Calculated properties

Within HSE06, P vacancy near the interface of coherently strained In₀.₅Ga₀.₅As on InP(001) (distance from interface 1 into InP = 2.3 Å, 4 bonds to In) (remark: one site in one model; this method missed its lab check) is found to have an isotropic hyperfine coupling constant A_iso of the 115In nucleus with the most spin density, charge state 0 of 2979.8 MHz.